{"formula": "gas-phase dissociative ionization e⁻ + CuCp(OH2) → Cu(OH2) + Cp⁺ + 2 e⁻", "xc": "PBE0-D3(BJ)//ωB97X-D3(BJ)", "remark": "not checked against measurements", "thermochemical onset at 0 K [eV]": 11.06}
{"formula": "gas-phase ion-pair formation e⁻ + SnH2(NMe3) → SnH2⁻ + NMe3⁺ + e⁻", "xc": "B2GP-PLYP-D3(BJ)//ωB97X-D3(BJ)", "remark": "not checked against measurements", "thermochemical onset at 0 K [eV]": 7.70}
{"formula": "the gas-phase dissociative ionization e⁻ + TeH(NHMe) → Te(NHMe)⁺ + H + 2 e⁻", "xc": "B2GP-PLYP-D3(BJ)//ωB97X-D3(BJ)", "remark": "not checked against measurements; a ground state's spin is unsure", "thermochemical onset at 0 K [eV]": 10.16}
{"formula": "gas-phase dissociative electron attachment e⁻ + GaCl(NMe2) → GaCl⁻ + NMe2", "xc": "ωB97M-V//ωB97X-D3(BJ)", "remark": "not checked against measurements", "thermochemical onset at 0 K [eV]": 0.58}
{"formula": "gas-phase electron-impact dissociative ionization ZrCl + e⁻ → Cl⁺ + Zr + 2e⁻", "xc": "B2GP-PLYP-D3(BJ)//ωB97X-D3(BJ)", "remark": "not checked against measurements; a ground state's spin is unsure; an atom's spin-orbit lowering may be too small", "thermochemical onset at 0 K [eV]": 17.51}
{"formula": "reaction HfOF(g) + e⁻ → HfO(g) + F⁻(g)", "xc": "PBE0-D3(BJ)//ωB97X-D3(BJ)", "remark": "not checked against measurements", "thermochemical onset at 0 K [eV]": 2.66}
{"formula": "gas-phase dissociative ionization e⁻ + MoCp(CO)2 → MoCp(CO)⁺ + CO + 2 e⁻", "xc": "r2SCAN-D4//ωB97X-D3(BJ)", "remark": "not checked against measurements", "thermochemical onset at 0 K [eV]": 8.83}
{"formula": "gas-phase ion-pair dissociation e⁻ + CCl2Br2 → CClBr2⁺ + Cl⁻ + e⁻", "xc": "CCSD(T)//ωB97X-D3(BJ)", "remark": "not checked against measurements", "thermochemical onset at 0 K [eV]": 7.27}
{"formula": "the gas-phase dissociative electron attachment e⁻ + LiI → Li⁻ + I", "xc": "CCSD(T)//ωB97X-D3(BJ)", "remark": "not checked against measurements", "thermochemical onset at 0 K [eV]": 2.87}
{"formula": "gas-phase dissociative electron attachment e⁻ + NiCp(OH) → NiCp + OH⁻", "xc": "PBE0-D3(BJ)//ωB97X-D3(BJ)", "remark": "not checked against measurements", "thermochemical onset at 0 K [eV]": 2.44}
{"formula": "the gas-phase ion-pair formation e⁻ + Rh(O2CH)2 → Rh(O2CH)⁺ + O2CH⁻ + e⁻", "xc": "CCSD(T)//ωB97X-D3(BJ)", "remark": "not checked against measurements", "thermochemical onset at 0 K [eV]": 8.95}
{"formula": "gas-phase electron–SOF collision process yielding the SF⁺ fragment ion, a neutral O atom and 2 free electrons", "xc": "ωB97M-V//ωB97X-D3(BJ)", "remark": "not checked against measurements", "thermochemical onset at 0 K [eV]": 15.52}
{"formula": "gas-phase dissociative ionization e⁻ + AlMe2(OiPr) → AlMe(OiPr)⁺ + CH3 + 2 e⁻", "xc": "PBE0-D3(BJ)//ωB97X-D3(BJ)", "remark": "not checked against measurements", "thermochemical onset at 0 K [eV]": 9.72}
{"formula": "gas-phase ion-pair formation e⁻ + Ta(iPr)Cl4 → TaCl4⁻ + iPr⁺ + e⁻", "xc": "r2SCAN-D4//ωB97X-D3(BJ)", "remark": "not checked against measurements; a ground state's spin is unsure", "thermochemical onset at 0 K [eV]": 7.68}
{"formula": "gas-phase ion-pair formation e⁻ + Mn(MeCp)(CO) → Mn(CO)⁺ + MeCp⁻ + e⁻", "xc": "PBE0-D3(BJ)//ωB97X-D3(BJ)", "remark": "not checked against measurements", "thermochemical onset at 0 K [eV]": 8.33}
{"formula": "gas-phase ion-pair formation e⁻ + BMe2(NHtBu) → BMe2⁻ + NHtBu⁺ (rearranged) + e⁻", "xc": "B2GP-PLYP-D3(BJ)//ωB97X-D3(BJ)", "remark": "not checked against measurements", "thermochemical onset at 0 K [eV]": 10.43}
{"formula": "the gas-phase dissociative ionization e⁻ + Zn(NEt2)2 → Zn(NEt2) + NEt2⁺ (rearranged) + 2 e⁻", "xc": "B2GP-PLYP-D3(BJ)//ωB97X-D3(BJ)", "remark": "not checked against measurements", "thermochemical onset at 0 K [eV]": 8.23}
{"formula": "I atom loss on electron ionization of gaseous SnI3 leaving a rearranged SnI2⁺ cation and 2 free electrons", "xc": "PBE0-D3(BJ)//ωB97X-D3(BJ)", "remark": "not checked against measurements", "thermochemical onset at 0 K [eV]": 9.78}
{"formula": "gas-phase dissociative electron attachment e⁻ + RuEt → Ru⁻ + C2H5", "xc": "ωB97M-V//ωB97X-D3(BJ)", "remark": "not checked against measurements; a species has a lower, rearranged form; an atom's spin-orbit lowering may be too small", "thermochemical onset at 0 K [eV]": 1.20}
{"formula": "gas-phase ion-pair dissociation e⁻ + GeFBr2 → GeBr2⁺ + F⁻ + e⁻", "xc": "B2GP-PLYP-D3(BJ)//ωB97X-D3(BJ)", "remark": "not checked against measurements", "thermochemical onset at 0 K [eV]": 9.48}
{"formula": "the gas-phase dissociative ionization e⁻ + SbH2(NHMe) → SbH(NHMe) + H⁺ + 2 e⁻", "xc": "r2SCAN-D4//ωB97X-D3(BJ)", "remark": "not checked against measurements", "thermochemical onset at 0 K [eV]": 16.20}
{"formula": "the gas-phase dissociative electron attachment e⁻ + TaOBr2 → TaBr2⁻ + O", "xc": "B2GP-PLYP-D3(BJ)//ωB97X-D3(BJ)", "remark": "not checked against measurements; a ground state's spin is unsure", "thermochemical onset at 0 K [eV]": 6.57}
{"formula": "gas-phase dissociative ionization e⁻ + nPrCOOH → CH3CH2CH2CO2 + H⁺ + 2 e⁻", "case": "parent molecule: butyric acid", "xc": "B2GP-PLYP-D3(BJ)//ωB97X-D3(BJ)", "remark": "this method's mean absolute error is over its lab check's limit", "thermochemical onset at 0 K [eV]": 18.15}
{"formula": "gas-phase dissociative electron attachment e⁻ + CrO2H(OiPr) → CrO2(OiPr) + H⁻", "xc": "B2GP-PLYP-D3(BJ)//ωB97X-D3(BJ)", "remark": "not checked against measurements; the double hybrid and the other functionals disagree; spin-contaminated", "thermochemical onset at 0 K [eV]": 4.22}
{"formula": "IrBr3 + O⁺ + 2e⁻ channel in the electron ionization of gas-phase IrOBr3", "xc": "B2GP-PLYP-D3(BJ)//ωB97X-D3(BJ)", "remark": "not checked against measurements", "thermochemical onset at 0 K [eV]": 18.08}
{"formula": "CHF2CFOCH2CF3 + F⁺ + 2e⁻ channel in the electron ionization of gas-phase CF3CH2OCF2CHF2", "case": "parent molecule: 1,1,2,2-tetrafluoroethyl 2,2,2-trifluoroethyl ether", "xc": "B2GP-PLYP-D3(BJ)//ωB97X-D3(BJ)", "remark": "this method's mean absolute error is over its lab check's limit", "thermochemical onset at 0 K [eV]": 22.50}
{"formula": "the gas-phase dissociative electron attachment e⁻ + SiH3(OAc) → SiH3⁻ + OAc", "xc": "CCSD(T)//ωB97X-D3(BJ)", "remark": "not checked against measurements", "thermochemical onset at 0 K [eV]": 3.54}
{"formula": "reaction GeF(OH)(g) + e⁻ → GeF⁻(g) + OH(g)", "xc": "B2GP-PLYP-D3(BJ)//ωB97X-D3(BJ)", "remark": "not checked against measurements", "thermochemical onset at 0 K [eV]": 3.70}
{"formula": "dissociative electron attachment to gas-phase LaH2(OH) forming OH⁻ and LaH2", "xc": "B2GP-PLYP-D3(BJ)//ωB97X-D3(BJ)", "remark": "not checked against measurements", "thermochemical onset at 0 K [eV]": 3.68}
{"formula": "gas-phase dissociative electron attachment e⁻ + AsH(vinyl) → As(vinyl)⁻ + H", "xc": "PBE0-D3(BJ)//ωB97X-D3(BJ)", "remark": "not checked against measurements", "thermochemical onset at 0 K [eV]": 1.82}
{"formula": "gas-phase electron–SiH2BrI collision process yielding the SiHBrI⁺ fragment ion, a neutral H atom and 2 free electrons", "xc": "ωB97M-V//ωB97X-D3(BJ)", "remark": "not checked against measurements", "thermochemical onset at 0 K [eV]": 11.20}
{"formula": "reaction InH2Cl(g) + e⁻ → InHCl(g) + H⁻(g)", "xc": "PBE0-D3(BJ)//ωB97X-D3(BJ)", "remark": "not checked against measurements", "thermochemical onset at 0 K [eV]": 2.21}